LAK predicts that Ir3Cr in Pm-3m (ε_biax = +1.5% in the (110) plane) has a total magnetic moment per atom of 0.33 μ_B/atom.
SevenNet-0 (machine-learned potential) gives Bi4O4TeS in Cmmm (remark: without LO-TO splitting) an ω_max(Γ) of 439 cm-1.
PET-MAD-S 1.6 (machine-learned potential) gives Sr2Lu2Cu2Se3S3 in Cm (+3% uniaxial strain along [010]) an atomic volume of 22.7 Å³ per atom.
HSE06 predicts that NbTiSi4 in Amm2 has an electronic DOS in a window of about ±0.2 eV centered on the Fermi energy of 0.330 states/eV per atom.
vdW-DF-cx gives Au7Si in Fm-3m a ΔH_f of 0.07 eV atom⁻¹.
N12 predicts that Cu3W in Pm-3m (remark: doubtful) has an atomic volume of 12.9 Å³ per atom.
GGA-PBEsol gives MoW4 in Fmmm (+2.4% [010] uniaxial strain) an atomic volume of 15.8 Å³ per atom.
GGA-PBEsol gives Pt4GeSi in P4/mmm an elastic tensor component C33 of 241.5 GPa, an elastic tensor component C44 of 57.29 GPa, a direction-averaged Drude plasma frequency of 7.010 eV, a Drude ħω_p (ab-plane component) of 5.784 eV, a Drude plasma frequency for light polarized along c of 8.973 eV and a ρ × λ (directional average) of 11.47 10⁻¹⁶ Ω m².
r²SCAN predicts that K4SSe in P4/mmm (remark: without LO-TO splitting) has an ω_max(Γ) of 171 cm-1.
HISS gives NaLiHgSiSe4 in I-4 a calculated bandgap energy of 2.24 eV.
AM05 gives NbHf3CN3 in P3m1 an electronic DOS in a window of about ±0.2 eV centered on the Fermi energy of 0.222 states/eV per atom.
GAM predicts that B3 beryllium sulphide has an atomic volume of 14.9 Å³ per atom.
r²SCAN gives CsTlIn2Cl4 in P2/m a crystal density of 4.170 g/cm3, a nearest-neighbor distance averaged over all atoms of 3.230 angstrom, a unit-cell parameter a of 8.002 angstrom, a unit cell dimension b of 4.657 angstrom, a lattice constant c of 8.043 angstrom and an angle between the a and c axes of the conventional cell of 109.7 degrees.
HSE06 gives ZnLiKS2 in I-4m2 a ΔH_f of -1.24 eV atom⁻¹.
HSE06 predicts that Mn2Ru4Al3In3 in I4/mmm (on the lattice of Mn2Fe4Al3In3) has a calculated bandgap energy of 0.00 eV.
PET-OMat-S (machine-learned potential) predicts that EuSnSeTe in R-3m has a lowest Γ-point phonon frequency excluding acoustic modes (imaginary reported as negative) of 15.47 cm-1.
r²SCAN predicts that CuAuLaCa in P3m1 has a phonon-limited in-plane resistivity ρ_ab at room temperature of 61.32 uOhm cm, a c-axis electron-phonon resistivity at room temperature of 56.53 uOhm cm, a λ of 0.566 and an electronic MFP λ_e (T = 300 K) of 3.071 nm.
LDA predicts that SrCO3 (strontium carbonate) in R3m (+2% [1-100] uniaxial strain) has an ε_∞ (isotropic average) of 2.898 and a long-wavelength index of refraction (isotropic average) of 1.702. Experimentally, unstrained SrCO3 (aragonite type, Pnma) has a refractive index of 1.62 (average over the principal directions).
HSE06 predicts that RbCdCl3 (rubidium cadmium chloride) in P63/mmc (under biaxial strain of +1.5% in the (10-10) plane, other dimensions fixed) has a lowest Γ-point phonon frequency excluding acoustic modes (imaginary reported as negative) of -30.49 cm-1.
r²SCAN gives Y5Ge2O12 in C2/m an electronic DOS in a window of about ±0.4 eV centered on the Fermi energy of 0.643 states/eV per atom.
r²SCAN gives AuCuPt2 in I4/mmm a crystal density of 17.99 g/cm3, a nearest-neighbor distance averaged over all atoms of 2.751 angstrom, a unit-cell parameter a of 3.891 angstrom and a mean distance d_avg of the 12 nearest atoms from the Au site of 2.769 angstrom.
HISS predicts that Ru5V in Cmmm (in the unit cell of VNi5) has an electronic DOS in a window of about ±0.2 eV centered on the Fermi energy of 0.595 states/eV per atom.
HSE06 gives TaK3SeTe3 in R3m a unit-cell parameter a of 12.30 angstrom, a lattice constant c of 7.094 angstrom, a crystal density of 4.071 g/cm3, a nearest-neighbor distance averaged over all atoms of 2.809 angstrom, a minimum first-shell coordination distance d_min of K of 3.284 angstrom and a longest center-to-vertex distance in the K coordination polyhedron of 3.683 angstrom.
B3PW91 predicts that Hg3MgS2Te2 in R3m (under biaxial strain of +2% in the (0001) plane, other dimensions fixed) has a calculated bandgap energy of 0.26 eV.